First-principles data

Hf2Fe3Ru (P63/mmc) by r2SCAN + spin-orbit coupling -> local orbital moment on Hf for spin quantisation along the c axis -0.040 μB, local orbital moment on Ru for spin quantisation along the c axis 0.051 μB, mL(Hf) with spins along the a direction -0.037 μB
orthorhombic Zn2SnO4(101) [spinel (111)] on a hexagonal K3Bi(0001) substrate by r2SCAN+rVV10 with HSE06 band edges (remark: this method missed its lab check) -> CBM of Zn2SnO4 relative to K3Bi -0.01 eV
triclinic PaSe4Br6 (P-1) by r2SCAN+rVV10 -> energy separation to the next valence band of the same spin 1.34 eV
tetragonal BiNa2F6 (P42/mnm) by DFT-HSE06 -> calculated lowest direct bandgap 1.47 eV, calculated Eg^SOC 1.44 eV
Ca3In12Ga (P4/mmm) by DFT-r2SCAN -> ΔE_hull 60 meV/atom
tetragonal Bi2OS2(001) on a cubic NaF(100) substrate by r2SCAN+rVV10 with HSE06 band edges -> VBM of Bi2OS2 relative to NaF 3.02 eV, CBM of Bi2OS2 relative to NaF -5.15 eV
CaMg8Ir4 (I4/mmm) by DFT-r2SCAN -> principal component of the electric field gradient at the iridium site -44.1 ×10²¹ V/m², electric field gradient asymmetry η at the iridium nucleus 0.09
monoclinic InMnPbCl5 (C2/c) by r2SCAN + spin-orbit coupling -> orbital contribution to the Mn magnetic moment with spins oriented along [1 0 0.08] 0.005 μB, orbital moment μL of Mn for b-axis magnetisation 0.005 μB